formula  system  method  remark  Fermi contact hyperfine constant of ⁷⁵As [MHz]  b(⁷⁵As) (anisotropic hf term, A∥ = a + 2b) [MHz]
GaAs (gallium(III) arsenide)  Ir interstitial defect, charge +2, spin 1/2, about Cs symmetry, nucleus: As with 1 Ir at 2.44 Å and 3 Ga at 2.48 Å, 2.44 Å from the atom with the most spin  hybrid DFT (HSE06)  the isotropic part lacks core polarization; in a test radical the isotropic part was over 25% off the all-electron value  128  41.8